DFT results

Crystal, Space group, Functional, Result
CuPtS4, C2/c, r²SCAN+rVV10, dNN(S–S) 2.09 Å; distance between the nearest copper and sulfur atoms 2.25 Å; distance between the nearest platinum and sulfur atoms 2.28 Å
EuSe2O5, P-1, r²SCAN, distance between the nearest selenium and oxygen atoms 1.66 Å; distance between the nearest europium and oxygen atoms 2.38 Å
Ba6Sb3O, Cmc21, r²SCAN+rVV10, distance between the nearest barium and oxygen atoms 2.50 Å; distance between the nearest barium and antimony atoms 3.42 Å
SrYAgS3, P21/m, r²SCAN, distance between the nearest silver and sulfur atoms 2.52 Å; distance between the nearest yttrium and sulfur atoms 2.76 Å; distance between the nearest strontium and sulfur atoms 3.04 Å
Au6MnTi, C2/m, r²SCAN, dNN(Au–Au) 2.85 Å; distance between the nearest manganese and gold atoms 2.86 Å; distance between the nearest titanium and gold atoms 2.86 Å
PdNaH2, P4/mmm, r²SCAN, distance between the nearest palladium and hydrogen atoms 1.77 Å; distance between the nearest sodium and hydrogen atoms 2.47 Å
Ga2Cu5Ti, P4/mmm, r²SCAN, dNN(Cu–Cu) 2.53 Å; distance between the nearest copper and gallium atoms 2.53 Å; distance between the nearest titanium and copper atoms 2.58 Å
Cu3CaLi4F12, Im-3, r²SCAN, distance between the nearest copper and fluorine atoms 1.90 Å; distance between the nearest lithium and fluorine atoms 1.96 Å; distance between the nearest calcium and fluorine atoms 2.57 Å
PbCuF5, C2/c, r²SCAN, distance between the nearest copper and fluorine atoms 1.87 Å; distance between the nearest lead and fluorine atoms 2.32 Å
CeLaF6, Amm2, r²SCAN+U, distance between the nearest cerium and fluorine atoms 2.39 Å; distance between the nearest lanthanum and fluorine atoms 2.39 Å
AgPd2MgSc4, R-3m, r²SCAN, distance between the nearest scandium and palladium atoms 2.84 Å; distance between the nearest scandium and silver atoms 2.85 Å; distance between the nearest scandium and magnesium atoms 2.96 Å
ZrSc2Cs2S6, C2/m, r²SCAN+rVV10, distance between the nearest zirconium and sulfur atoms 2.57 Å; distance between the nearest scandium and sulfur atoms 2.59 Å; distance between the nearest cesium and sulfur atoms 3.43 Å
Sn2MnSbTe5, Cmc21, r²SCAN+rVV10, distance between the nearest manganese and tellurium atoms 2.67 Å; distance between the nearest antimony and tellurium atoms 2.82 Å; distance between the nearest tin and tellurium atoms 2.99 Å
In2Sc5Te2, Cmce, r²SCAN, dNN(In–In) 2.88 Å; distance between the nearest scandium and indium atoms 2.94 Å; distance between the nearest scandium and tellurium atoms 2.98 Å
RbNaTl2Cl4, P2/m, r²SCAN+rVV10, distance between the nearest sodium and chlorine atoms 2.92 Å; distance between the nearest thallium and chlorine atoms 3.12 Å; distance between the nearest rubidium and chlorine atoms 3.14 Å
Zr2NiPt, P21/m, r²SCAN, distance between the nearest zirconium and nickel atoms 2.70 Å; distance between the nearest nickel and platinum atoms 2.75 Å
InCeK2Br8, P2/m, r²SCAN+U, distance between the nearest indium and bromine atoms 2.59 Å; distance between the nearest cerium and bromine atoms 2.85 Å; distance between the nearest potassium and bromine atoms 3.17 Å
CaAuCdIn, Cmc21, r²SCAN, distance between the nearest gold and indium atoms 2.82 Å; distance between the nearest gold and cadmium atoms 2.84 Å; distance between the nearest calcium and gold atoms 3.03 Å
ReDy3O7, C2221, r²SCAN, distance between the nearest rhenium and oxygen atoms 1.89 Å; distance between the nearest dysprosium and oxygen atoms 2.21 Å
Au3In2Sb, Cmcm, r²SCAN, dNN(Au–Au) 2.81 Å; distance between the nearest gold and antimony atoms 2.81 Å; distance between the nearest gold and indium atoms 2.84 Å
Rh4TaSc3, P4/mmm, r²SCAN, distance between the nearest tantalum and rhodium atoms 2.73 Å; distance between the nearest scandium and rhodium atoms 2.76 Å
La3MgPd12, P4/mmm, r²SCAN, distance between the nearest magnesium and palladium atoms 2.76 Å; dNN(Pd–Pd) 2.76 Å; distance between the nearest lanthanum and palladium atoms 2.94 Å
NiBa2As2, C2/m, r²SCAN+rVV10, distance between the nearest nickel and arsenic atoms 2.32 Å; distance between the nearest barium and arsenic atoms 3.32 Å
Li2YPuTe4, P2/m, r²SCAN+rVV10, distance between the nearest lithium and tellurium atoms 3.03 Å; distance between the nearest yttrium and tellurium atoms 3.08 Å; distance between the nearest plutonium and tellurium atoms 3.12 Å